First-principles data

Rh4Zn3P (I4/mmm) was studied in hybrid DFT (HSE06), where its density of states N(E) averaged over approximately EF ± 0.2 eV equals 0.152 states/eV per atom.

Cu2Ba2AsSbF2 (P4mm, No. 99) was studied in v2-sregTM, where its density of states N(E) averaged over approximately EF ± 0.2 eV equals 0.362 states/eV per atom.

bcc Au was studied in SCAN+rVV10, where its density of states N(E) averaged over approximately EF ± 0.2 eV equals 0.266 states/eV per atom and its average electron speed at the Fermi level equals 14.74 10⁵ m/s.

Within optB88-vdW, Ni2Se (Cmcm, No. 63) (+2% uniaxial strain along [001]) is found to have a density of states N(E) averaged over approximately EF ± 0.2 eV of 1.113 states/eV per atom.

SnCu2BaGe (I4mm, No. 107) (-1.2% biaxial strain in the (001) plane) was studied in DFT (r2SCAN), where its density of states N(E) averaged over approximately EF ± 0.2 eV equals 0.369 states/eV per atom, its E(ε) − E(0) equals 2.282 meV atom⁻¹ and its average of the two in-plane principal stresses (tension taken as positive) equals -1.387 GPa.

MnGe (Pm-3m, No. 221) (on the lattice of MnSi) was studied in DFT (r2SCAN), where its density of states N(E) averaged over approximately EF ± 0.2 eV equals 0.802 states/eV per atom, its average electron speed at the Fermi level equals 3.308 10⁵ m/s, its spin polarization ratio near the Fermi energy equals -75.55 %, its GH equals 84.15 GPa, its VRH Young's modulus equals 233.6 GPa and its elastic constant C11 equals 449.1 GPa.

Within DFT (r2SCAN), WSiC2 (R3m, No. 160) (+0.8% uniaxial strain along [1-100]) is found to have a density of states N(E) averaged over approximately EF ± 0.2 eV of 0.389 states/eV per atom, an average electron speed at the Fermi level of 3.490 10⁵ m/s, an E(ε) − E(0) of 0.819 meV atom⁻¹ and an applied uniaxial stress (σ > 0 for tension) of 2.899 GPa.

Within DFT-PBEsol, AgSrGe3 (I4mm, No. 107) is found to have a density of states N(E) averaged over approximately EF ± 0.2 eV of 0.263 states/eV per atom.

ZnPt5 (P4/mmm, No. 123) was studied in OFR2, where its density of states N(E) averaged over approximately EF ± 0.2 eV equals 1.239 states/eV per atom.

Within DFT-PBEsol, NiCo2PtGe4 (Pm, No. 6) is found to have a density of states N(E) averaged over approximately EF ± 0.2 eV of 0.327 states/eV per atom.

Within DFT (LDA), Cd2Co2Ir2ZrHf (P-4m2, No. 115) (on the lattice of HfZrIr2Co2In2) is found to have a density of states N(E) averaged over approximately EF ± 0.2 eV of 0.419 states/eV per atom.

Co6NiGe (P-6m2, No. 187) (+1.5% biaxial strain in the (0001) plane, other dimensions held) was studied in DFT (r2SCAN), where its density of states N(E) averaged over approximately EF ± 0.2 eV equals 0.790 states/eV per atom, its spin polarization ratio near the Fermi energy equals -60.73 %, its largest single-site spin moment (m_max) equals 1.849 μB, its E(ε) − E(0) equals 7.166 meV atom⁻¹ and its average of the two in-plane principal stresses (tension taken as positive) equals 6.830 GPa.

Within DFT (r2SCAN), AgAlF6 (R-3, No. 148) (-2% uniaxial strain along [0001]) (remark: doubtful: the average over energy may be far from the value at the Fermi level itself, and can even change the other way) is found to have a density of states N(E) averaged over approximately EF ± 0.2 eV of 1.328 states/eV per atom.

NiLaAs2 (P4/nmm, No. 129) was studied in hybrid DFT (HSE06), where its density of states N(E) averaged over approximately EF ± 0.2 eV equals 0.533 states/eV per atom.

W2MoTa3C3 (P3m1, No. 156) was studied in BEEF-vdW, where its density of states N(E) averaged over approximately EF ± 0.2 eV equals 0.336 states/eV per atom.

Within WC, NiTa3 (Pm-3n, No. 223) (on the lattice of Ta3Pd) is found to have a density of states N(E) averaged over approximately EF ± 0.2 eV of 1.032 states/eV per atom and a largest single-site spin moment (m_max) of 0.000 μB.

NbRu2Ni (P4/mmm) was studied in DFT (LDA), where its density of states N(E) averaged over approximately EF ± 0.2 eV equals 0.856 states/eV per atom and its average electron speed at the Fermi level equals 4.222 10⁵ m/s.

SnRuLa3 (Pm-3m, No. 221) (at 2 GPa) was studied in SCAN, where its density of states N(E) averaged over approximately EF ± 0.2 eV equals 0.504 states/eV per atom.

Co2HfSi2 (I4/mmm) was studied in MVS, where its density of states N(E) averaged over approximately EF ± 0.2 eV equals 0.551 states/eV per atom.

Ni5InSn2 (R3m) (at 2 GPa) was studied in DFT-PBEsol, where its density of states N(E) averaged over approximately EF ± 0.2 eV equals 0.593 states/eV per atom.

MnTeS2 (R-3m, No. 166) (+1% biaxial strain in the (0001) plane) was studied in DFT (r2SCAN), where its density of states N(E) averaged over approximately EF ± 0.2 eV equals 0.551 states/eV per atom, its average electron speed at the Fermi level equals 4.845 10⁵ m/s, its spin polarization ratio near the Fermi energy equals 48.28 % and its largest single-site spin moment (m_max) equals 4.045 μB.

Within OFR2, ZrCu3S4 (P-43m) is found to have a density of states N(E) averaged over approximately EF ± 0.2 eV of 1.021 states/eV per atom.

Within DFT-PBEsol, Sn2CuAu2Ni3 (Pm, No. 6) (+1.2% uniaxial strain along [100]) is found to have a density of states N(E) averaged over approximately EF ± 0.2 eV of 0.562 states/eV per atom, an E(ε) − E(0) of 0.591 meV atom⁻¹ and an applied uniaxial stress (σ > 0 for tension) of 1.048 GPa.

Within DFT (r2SCAN), Sb3GaN4 (P3m1, No. 156) (on the lattice of In3GaN4) is found to have a density of states N(E) averaged over approximately EF ± 0.2 eV of 0.410 states/eV per atom.